First-principles data

Be2HgZnTe4(11-20) surface (P3m1), d_slab = 6.3 Å / DFT (r2SCAN) / electron affinity 3.64 eV
BaCaPb(101) surface (P4/nmm), d_slab = 13.3 Å / DFT (PBEsol) / electron affinity 3.69 eV
RbAgC2 (P4/mmm), (110) surface, 15.8 Å film / DFT (r2SCAN) / electron affinity 2.36 eV
MgCu2GeSe4(100) surface (I-42m), d_slab = 14.3 Å / r²SCAN+D3(BJ) / electron affinity 5.18 eV
K2CuNbSe4 (Fddd), (100) surface, 5.7 Å film / r²SCAN+D3(BJ)-ATM / electron affinity 3.46 eV
TeSe5(100) surface (C2), d_slab = 5.3 Å / rev-vdW-DF2 / electron affinity 5.52 eV
Pd2TeSe6(11-20) surface (P-31m), d_slab = 6.7 Å / DFT (PBEsol) / electron affinity 4.65 eV
Li2S (Pnma), (010) surface, 5.6 Å film / DFT (r2SCAN) / electron affinity 1.79 eV
SrGeF6 (strontium hexafluorogermanate) (Fm-3m), (110) facet, d_slab = 14.9 Å / r²SCAN+SOC / electron affinity 2.54 eV
K4ZnSb2(11-20) surface (R-3m), d_slab = 11.9 Å / hybrid DFT (HSE06) / electron affinity 2.14 eV
ordered Mg0.75Zn0.25O(100) surface (Imm2), d_slab = 8.7 Å / DFT (PBEsol) / electron affinity 2.84 eV
RbCl2 (I4/mmm), (100) surface, 9.0 Å film / TASK / electron affinity 3.37 eV
Cd2Hg2ZnTe5 (I-4m2), (100) surface, 4.5 Å film / hybrid DFT (HSE06) / electron affinity 3.36 eV
KHI2 (I4/mcm), (100) surface, 7.9 Å film / DFT (r2SCAN) / electron affinity 1.82 eV
Ge4SeSTe2, freestanding sheet / hybrid DFT (HSE06) (remark: doubtful) / electron affinity 3.38 eV
In4S2Se3Te, neutral missing selenium atom (site 2 of 3) in a sheet, 20-site supercell / DFT (r2SCAN) (remark: doubtful) / electron affinity 5.40 eV
LiInI4O12, substitutional titanium impurity at the iodine site (site 2 of 2) in a sheet, site fraction 1/8 / PBEsol+U (remark: doubtful) / electron affinity 5.78 eV
Tl2Cu2HfS4 (C2/m), (010) surface, 5.6 Å film / DFT (PBEsol) / electron affinity 3.54 eV
ZnTa2O6 (zinc tantalate) (Imm2), (100) facet, d_slab = 11.3 Å / HISS / electron affinity 2.58 eV
CuGeO3 (C2/m), sheet, 1 layer / EV93 (remark: not the ground state) / electron affinity 5.25 eV
SrHN(010) surface (Pnma), d_slab = 3.9 Å / HSE12 / electron affinity 1.30 eV
FrNa2AsS4(100) surface (I-42m), d_slab = 14.4 Å / r²SCAN+D3(BJ) / electron affinity 3.49 eV
InAl2P2Sb(100) surface (I-4m2), d_slab = 4.1 Å / DFT (LDA) / electron affinity 3.62 eV
TlGaO2(010) surface (Ima2), d_slab = 8.0 Å / DFT (r2SCAN) / electron affinity 2.43 eV
Ga6Te5Se (Cm), freestanding sheet, 1 monolayer / PBEsol+D3(BJ) (remark: doubtful) / electron affinity 3.39 eV
hexagonal tripotassium bismuthide(0001) surface (P6_3/mmc), d_slab = 10.9 Å / MS1 / electron affinity 1.87 eV
RbLiTeCl6(11-20) surface (P312), d_slab = 9.9 Å / optB88-vdW / electron affinity 4.83 eV
TlHF2(100) surface (I4/mcm), d_slab = 11.7 Å / DFT (LDA) / electron affinity 3.77 eV
SrSeO4 (Cmcm), (100) surface, 11.2 Å film / DFT (r2SCAN) / electron affinity 3.15 eV
Al2Si2P3Br3 (P31m), freestanding sheet, 2L / r²SCAN+D3(BJ) (remark: doubtful) / electron affinity 3.78 eV
In3P2As (Cc), (010) surface, 12.6 Å film / MVS / electron affinity 3.86 eV
Mg2Cd2HgTe5(100) surface (Imm2), d_slab = 6.9 Å / DFT (PBEsol) / electron affinity 3.66 eV